DFT results

crystal & space group & case & method & remark & result \\
\hline
BaPd2S4 & P21/m & (001) surface, ending in half a plane of Ba2S2 over S, from the bulk band edges & DFT-r2SCAN & - & IP 3.39 eV \\
Al$_2$La$_2$Ge & Cmcm, No. 63 & (021) slab, La termination above La and Al & DFT-r2SCAN & - & surface energy per unit area 1.28 J m-2 \\
Zn$_4$SeS$_3$ & R3m, No. 160 & $\mathrm{Se_{Zn}}$, at (0, 0, 0.5), Wyckoff 3a & DFT-HSE06 & further charges may be stable & ε(+1/0) − E$_v$ 0.28 eV; E$_c$ − ε(+1/0) 2.44 eV; ε(0/−1) − E$_v$ 1.74 eV; E$_c$ − ε(0/−1) 0.98 eV; ε(−1/−2) − E$_v$ 1.97 eV; E$_c$ − ε(−1/−2) 0.75 eV \\
Ag2Al2Se3S & C2 & Se vacancy, site 2a at 0 0.71 0 & r2SCAN with HSE06 band edges & - & ε(+2/0) − E$_v$ 0.81 eV; E$_c$ − ε(+2/0) 1.69 eV; ε(0/−1) − E$_v$ 2.08 eV; E$_c$ − ε(0/−1) 0.42 eV \\
4H-SiC & - & $\mathrm{B_{Si}}$-$\mathrm{P_{C}}$ associate & DFT-HSE06 & B_Si–P_C(0) can rearrange into a lower defect & spin magnetic moment in the 0 charge state 0 μB \\
EuIF & P4/nmm & - & r2SCAN+rVV10 & - & first-neighbor distance r(Eu–F) 2.50 angstrom; first-neighbor distance r(Eu–I) 3.35 angstrom \\
alpha'-Sr2SiO4 & Pnma & (100) surface, ending in Sr over O, 2 O, Si and Sr2O2 & DFT-r2SCAN & - & filled surface-state level above E$_v$ 0.73 eV; E$_{CBM}$ − E$_{SS}$ (lowest unoccupied surface state) 1.11 eV; average surface stress (f$_{xx}$ + f$_{yy}$)/2 (positive in tension) 0.3 N/m \\
La$_6$As$_5$Te & C2/m, No. 12 & (010) slab, 2 As termination above 2 La & r2SCAN+rVV10 & - & work function 3.19 eV \\
Ga$_3$Hf$_2$ & Fdd2, No. 43 & dilute Zn impurity & DFT-r2SCAN & it replaces Ga & enthalpy of solution at saturation 0.16 eV; change in volume on solute incorporation -0.5 Å³ per solute atom \\
cubic Y$_2$O$_3$ & - & $\mathrm{La_{Y}}$, at (0, 0, 0), Wyckoff 8a & r2SCAN with HSE06 band edges & - & number of singly occupied orbitals in the 0 charge state 0.00; number of singly occupied orbitals in the -1 charge state 1 \\
SnHfS$_3$ & Pnma, No. 62 & $\mathrm{In_{Sn}}$ & r2SCAN+rVV10 with HSE06 band edges & - & ε(0/−1) − E$_v$ 0.77 eV; E$_c$ − ε(0/−1) 0.90 eV \\
rock-salt AlN & - & (100) slab, AlN termination above AlN & DFT-r2SCAN & - & E$_{CBM}$ − E$_{SS}$ (lowest unoccupied surface state) 1.71 eV; average surface stress (f$_{xx}$ + f$_{yy}$)/2 (positive in tension) 6.1 N/m \\